DFT results

We ran LDA on monoclinic Bi<sub>2</sub>Si<sub>2</sub>O<sub>7</sub> (C2/m) and found that its ΔH<sub>f</sub> is -2.35 eV atom⁻¹.
When Cr substituting for Bi (6-fold site) in laitakarite (Bi4Se3) (R-3m) (1 in 16) is calculated with SCAN0 (remark: doubtful: the k-mesh, or the interpolation on it, may be too coarse), the total spin magnetic moment of the cell is 3.007 μ_B.
We ran HSE06 on the (010) surface of monoclinic Cd<sub>2</sub>PbSeTe<sub>2</sub> (Cm) (4.5 Å film) and found that its surface energy per unit area is 0.18 J/m^2.
When Ir replacing Co in cubic CoRhV<sub>6</sub> (Pm-3) (1 in 4) is calculated with r2SCAN, the lattice parameter a is 4.702 Å, the average distance from the dopant site to its 12 nearest neighbors is 2.654 Å and the lattice volume change on a per-atom basis is 1.084 %.